| crystal | system | method | remark | vertical emission energy if radiative (electron capture at charge 0) [eV] | vertical photoionization energy (electron release from charge -1) [eV] | vertical emission energy if radiative (hole capture at charge -1) [eV] | vertical photoionization energy (hole release from charge 0) [eV] |
|---|---|---|---|---|---|---|---|
| α-Al2O3 | pair made of H at an interstitial site and a substitutional Hf impurity at the Al site (H_i–Hf_Al), N↑ − N↓ equivalent to 0 μB at q = 0 and 1 μB at q = -1 | HISS | such values missed their lab check | 0.08 | 2.39 | 7.05 | 9.36 |